PtPdSb₆ (C2/m) by r2SCAN+rVV10 => D(E_F) 0.59 per eV per atom
SnNi₈As₂ (P1̄) by r²SCAN => D(E_F) 0.56 per eV per atom